- monoclinic MgV₂O₂F₈ [C2/m, no. 12], free-standing 2D crystal, N = 3 layers: r2SCAN+D3(BJ) cleavage energy 0.17 J/m^2
- V3Te2 [I4/mmm], sheet, 3 layers: rVV10 (remark: doubtful) cleavage energy 0.52 J/m^2
- Re2SSe2Te [P-1], sheet, 1 layer: r2SCAN+D3(BJ) cleavage energy 0.41 J/m^2
- Sn2WMo2S10 [Cm], sheet, 1 layer: r2SCAN+D3(BJ) cleavage energy 0.38 J/m^2
- rhombohedral SiSbSe₃ [R-3, no. 148], free-standing 2D crystal, N = 2 layers: rVV10 cleavage energy 0.36 J/m^2
- trigonal Co₂NiTe₆ [P-31m, no. 162], free-standing 2D crystal, N = 2 layers: r2SCAN+rVV10 cleavage energy 0.62 J/m^2
- ZrSe2 [P-6m2], sheet, 5 layers: HSE06+D3 cleavage energy 0.55 J/m^2
- orthorhombic ScGeTe₄ [Cmc2₁, no. 36], free-standing 2D crystal, N = 2 layers: r2SCAN+rVV10 cleavage energy 0.40 J/m^2
- ScIBr [P21/m], sheet, 3 layers: r2SCAN+D3(BJ) cleavage energy 0.23 J/m^2
- ilmenite-type SnTiO₃, free-standing 2D crystal, N = 2 layers: r2SCAN+rVV10 cleavage energy 0.27 J/m^2
- monoclinic IrPS₃Se [C2/m, no. 12], free-standing 2D crystal, 1L nanosheet: rVV10 cleavage energy 0.38 J/m^2
- HfZr3S8 [R-3m], sheet, 2 layers: HSE06+D3 cleavage energy 0.24 J/m^2
- 2H-SnS₂ [P-3m1, no. 164], free-standing 2D crystal, N = 3 layers: PET-OMat-S+D3(BJ) (machine-learned potential) cleavage energy 0.33 J/m^2
- orthorhombic WSeTe [Pmmn, no. 59], free-standing 2D crystal, 1L nanosheet: r2SCAN+rVV10 cleavage energy 0.35 J/m^2
- Zr3NbTe8 [R-3m], sheet, 2 layers: BEEF-vdW cleavage energy 0.20 J/m^2
- HfSn2Se6 [P-31m], sheet, 1 layer: HSE06+D3 cleavage energy 0.21 J/m^2